Calculated properties

Q: What does PBE0-D3(BJ)//ωB97X-D3(BJ) give for the gas-phase electron–WOF<sub>4</sub> collision process yielding the WF<sub>4</sub>⁺ fragment ion, a neutral O atom and 2 free electrons (remark: not checked against measurements)?
A: The thermodynamic energy threshold E<sub>thr</sub> at 0 K is 15.92 eV.

Q: What does r2SCAN+rVV10 give for O2 adsorbed on amorphous Al2O3 with 7.2 F per nm² (coverage 0.90 per nm², intact) (remark: not checked against measurements; one small patch, and a learned potential made the glass; the surface is metastable, as it has a lower form)?
A: The adsorption energy, defined as E(adsorbate/surface) − E(surface) − E(free adsorbate) is -0.28 eV.

Q: What does rev-vdW-DF2 give for Ta(NH<sub>3</sub>)F<sub>4</sub> on N-terminated ε-TaN(10-11)?
A: The net charge of the adsorbed species by Bader analysis is -0.68 e, the Δφ on adsorption at 1.12 nm² per adsorbate is -1.02 eV and the highest adsorbate normal-mode frequency (harmonic approximation) is 3476 cm^-1.

Task: estimate the DFT-PBEsol result for Ba-doped polar orthorhombic HfO<sub>2</sub> (Pca2₁) with Ba on 3.12% of cation sites and charge-compensating vacancies on 1.56% of O sites (on a (001) polar-phase template at 0% epitaxial strain, in its own energetically favored orientation, one Hf<sub>31</sub>BaO<sub>63</sub> quasirandom configuration) (remark: not checked against measurements).
Answer: ΔE vs. polar Pca21 film 0.0 meV per formula unit